- high-temperature tetragonal La2NiO4, +4.5% [001] uniaxial strain: GGA-PBEsol (remark: not the ground state; doubtful) uniaxial stress, positive in tension 5.446 GPa